compound; method; remark; result
amorphous Ge22Sb18Se60; r2SCAN with HSE06's shift; "a learned potential made the glass; this method failed a lab check: Tauc gap, between like materials"; calculated Tauc-plot optical bandgap 1.354 eV
glassy AlHfSiOx (Al:Hf:Si = 40:37:23); r2SCAN with HSE06's shift; a learned potential made the glass; "calculated Tauc-plot optical bandgap 5.860 eV; refractive index n at λ = 633 nm 1.810"
glassy La-Si-O-N (cation ratio La:Si = 80:20, N/(N+O) = 0.32); r2SCAN with HSE06's shift; a learned potential made the glass; "calculated Tauc-plot optical bandgap 3.279 eV; refractive index n at λ = 633 nm 2.223"
glassy HfLaScOx (Hf:La:Sc = 60:33:7); r2SCAN with HSE06's shift; a learned potential made the glass; "calculated Tauc-plot optical bandgap 5.317 eV; refractive index n at λ = 633 nm 2.055"
glassy SiBPZnOx (Si:B:P:Zn = 52:24:17:7); r2SCAN with HSE06's shift; a learned potential made the glass; "calculated Tauc-plot optical bandgap 6.810 eV; refractive index n at λ = 633 nm 1.485"
amorphous La57Ta37Ba6 oxide; r2SCAN with HSE06's shift; a learned potential made the glass; "calculated Tauc-plot optical bandgap 5.111 eV; refractive index n at λ = 633 nm 2.062"
glassy AlBTiCaOx (Al:B:Ti:Ca = 74:12:9:5); r2SCAN with HSE06's shift; a learned potential made the glass; "calculated Tauc-plot optical bandgap 4.269 eV; refractive index n at λ = 633 nm 1.721"
glassy Si-Al-Zr-B-O-N (cation ratio Si:Al:Zr:B = 55:31:9:5, N/(N+O) = 0.46); r2SCAN with HSE06's shift; a learned potential made the glass; "calculated Tauc-plot optical bandgap 3.812 eV; refractive index n at λ = 633 nm 1.870"